Formula & System & Functional & Remark & A$_{iso}$(¹¹⁵In) [MHz] & A$_{min}$(¹¹⁵In) (hyperfine principal value of smallest magnitude) [MHz] & Principal value of A(¹¹⁵In) with the second-largest magnitude [MHz] & ¹¹⁵In A-tensor principal value (largest by absolute value) [MHz] \\
\hline
underdense amorphous InGaZnO$_4$ of density 5.24 g/cm³ & In atom (neighbours O at 2.03, 2.09, 2.14, 2.19 and 2.34 Å; H at 2.29 Å; nearest metal Ga at 2.99 Å; 2.29 Å from the defect) at interstitial H (charge 0; as H on metal; nearest metals In at 2.3 Å, Ga at 3.1 Å, In at 3.1 Å, Zn at 3.2 Å and In at 3.2 Å) & LAK on r²SCAN geometries & a learned potential made the glass; the isotropic part lacks core polarization; this form is never the stable one in HSE06 & -257 & -236 & -266 & -267 \\